First-principles data

Calculations on Cu2ZnTiS2Se2 (C2) with optPBE-vdW (remark: doubtful: it includes the strain energy of another functional's geometry) yield a relative energy E_rel (reference: Fmm2 ordering) of -0.867 meV per atom.

With B3PW91, we obtain for Ag2HgSnS2Se2 (C2) (remark: doubtful: it includes the strain energy of another functional's geometry) a relative energy E_rel (reference: Fmm2 ordering) of 0.009 meV per atom.

Calculations on ordered Cd0.5Zn0.5Se0.25Te0.75 (Amm2) with hybrid DFT (HSE06) yield a relative energy E_rel (reference: Fmm2 ordering) of 6.996 meV per atom.

With OFR2, we obtain for Ti3NbSi2 (Cmcm) (remark: doubtful: it includes the strain energy of another functional's geometry) a relative energy E_rel (reference: Fmm2 ordering) of 0.202 meV per atom.

With OFR2, we obtain for Ag2CdSnSe2Te2 (Aem2) (remark: doubtful: it includes the strain energy of another functional's geometry) a relative energy E_rel (reference: Fmm2 ordering) of 55.85 meV per atom.

With hybrid DFT (HSE06), we obtain for Cs2SnBrCl3I2 (Amm2) a relative energy E_rel (reference: Fmm2 ordering) of 2.925 meV per atom.

Calculations on Ag3ZrSe4 (Pmm2) with PET-OMat-S (machine-learned potential) yield a relative energy E_rel (reference: Fmm2 ordering) of 28.01 meV per atom.

Calculations on Ag2HgGeS2Te2 (Ama2) with DFT (PBEsol) yield a relative energy E_rel (reference: Fmm2 ordering) of 7.304 meV per atom.